Calculated properties

| formula | system | method | remark | result |
|---|---|---|---|---|
| aniline adsorbed on bare monoclinic ZrO2(001) | not dissociated, surface concentration 0.93E14 cm-2 | HSE06-D3//r2SCAN+rVV10 | the surface is metastable, as it has a lower form | energy of adsorption, negative when adsorption is favorable -1.64 eV |
| SiH3(NMe2) adsorbed on Cu(100), with half a layer of Cl in fourfold hollows (c(2×2)) | not dissociated, surface concentration 0.99E14 cm-2 | rev-vdW-DF2 | not checked against measurements | energy of adsorption, negative when adsorption is favorable -0.36 eV |
| C2H4 adsorbed on amorphous HfO2 with 6.7 F per nm² | coverage 0.84 per nm², intact | RPBE-D3//r2SCAN+rVV10 | not checked against measurements; one small patch, and a learned potential made the glass; the surface is metastable, as it has a lower form | energy of adsorption, negative when adsorption is favorable -0.52 eV |
| SiH3CH3 on Ru/Si-terminated CsCl-type RuSi(110) precovered with 7.2 Cl atoms per square nanometre | periodic surface cell of 0.97 square nanometres | optB88-vdW//rev-vdW-DF2 | the same calculation in rev-vdW-DF2 missed its lab check on clean surfaces; the layer rearranges into a higher form than its reference, and a lower one may exist | Ead (negative = bound) -0.89 eV |
| CHF3 on the GaN(0001) surface with 3/4 ML NH2 and 1/4 ML NH3 on the top Ga atoms | not dissociated, surface concentration 0.95E14 cm-2 | r2SCAN+rVV10 | not checked against measurements; the slab has an unscreened polarization field | energy of adsorption, negative when adsorption is favorable -0.26 eV |
| IrCp(CO)2 adsorbed on Ir(111) precovered with 3.7 NH per nm² | periodic surface cell of 1.61 square nanometres | rev-vdW-DF2 | this method missed its lab check on clean surfaces; an adsorbate's ring lies on the surface, and has nearly left its metal; the layer has a lower arrangement that the search missed; the search may have missed a lower arrangement of the layer | Ead (negative = bound) -2.91 eV; change in E_ads with respect to the pristine surface (positive = less strongly bound) 0.64 eV |
| Ni(PF3)4 on the Al/Ni-terminated (110) surface of NiAl at an initial CH3 coverage of 7.3 nm⁻² | periodic surface cell of 1.64 square nanometres | rev-vdW-DF2 | this method missed its lab check on clean surfaces | Ead (negative = bound) -0.50 eV; change in E_ads with respect to the pristine surface (positive = less strongly bound) -0.06 eV |
| BF3 on clean Ti(0001) | not dissociated, surface concentration 0.84E14 cm-2 | vdW-DF2 | the same calculation in r2SCAN+rVV10 missed its lab check; at best metastable, as a reacted form is lower in r2SCAN+rVV10 | energy of adsorption, negative when adsorption is favorable -1.09 eV |
| H2 on ethylbenzene-modified Mo(321) (1.8 ethylbenzene molecules nm⁻²) | 1.67 nm² cell, PhEt: ethylbenzene | optB88-vdW//rev-vdW-DF2 | the same calculation in rev-vdW-DF2 missed its lab check on clean surfaces; it may split as it lands | Ead (negative = bound) -0.27 eV |
| EtOH adsorbed on bare TiC(100) | coverage 0.82 per nm², intact | vdW-DF2 | the same calculation in r2SCAN+rVV10 missed its lab check | energy of adsorption, negative when adsorption is favorable -0.70 eV |
| NH3 adsorbed on Ru(0001) precovered with 6.9 Cl per nm² | 1.02 nm² cell | rev-vdW-DF2 | this method missed its lab check on clean surfaces | Ead (negative = bound) -1.15 eV; change in E_ads with respect to the pristine surface (positive = less strongly bound) 0.03 eV |
| Rh(acac)3(ads) on Rh(211) at a precoverage of 10.1 H nm⁻² | 1.78 nm² cell, acac: acetylacetonate | optB88-vdW//rev-vdW-DF2 | the same calculation in rev-vdW-DF2 missed its lab check on clean surfaces | Ead (negative = bound) -2.18 eV; change in E_ads with respect to the pristine surface (positive = less strongly bound) 0.80 eV |
| F on Mo3Si(110), Si-terminated and precovered with 14.8 Si adatoms/nm² | periodic surface cell of 1.35 square nanometres | RPBE//rev-vdW-DF2 | the same calculation in rev-vdW-DF2 missed its lab check on clean surfaces; the surface itself rearranges; the layer rearranges into a higher form than its reference, and a lower one may exist; an adsorbed state may be short-lived; the layer has a lower arrangement that the search missed | Ead (negative = bound) -4.78 eV; change in E_ads with respect to the pristine surface (positive = less strongly bound) -0.08 eV |
| atomic I adsorbed on Ni-terminated δ-Ni2Si(100) (axes b < a < c) precovered with 13.4 Si per nm² | 1.05 nm² cell | rev-vdW-DF2 | this method missed its lab check on clean surfaces; the surface itself rearranges | Ead (negative = bound) -2.82 eV; change in E_ads with respect to the pristine surface (positive = less strongly bound) 0.30 eV |
| Cl* on I-precovered, Si-terminated tetragonal WSi2(112) (4.8 I/nm²) | periodic surface cell of 1.24 square nanometres | r2SCAN+rVV10//rev-vdW-DF2 | the same calculation in rev-vdW-DF2 missed its lab check on clean surfaces; the surface itself rearranges; the layer rearranges into a higher form than its reference, and a lower one may exist | Ead (negative = bound) -2.91 eV; change in E_ads with respect to the pristine surface (positive = less strongly bound) 1.02 eV |
| SiH3N(CH3)2 adsorbed on Co/Si-terminated CoSi(100) precovered with 1.9 (Cp) per nm² | 1.56 nm² cell | rev-vdW-DF2 | this method missed its lab check on clean surfaces; it may split as it lands | Ead (negative = bound) -1.88 eV |